DFT results

We ran DFT-r2SCAN on CaAg6Zn6 (Immm) and found that its formation energy is -0.2 eV per atom.
When Au2InBi (R-3m) is calculated with DFT-r2SCAN, the formation energy is -0.1 eV per atom.